Calculated properties

1. francium lutetium selenide FrLuSe2 (R-3m), (11-20) slab, 8.2 Å film: r2SCAN ionization energy 4.31 eV
2. NbTa4Mo intermetallic (P-1): PBEsol volume 17.2 Å³ per atom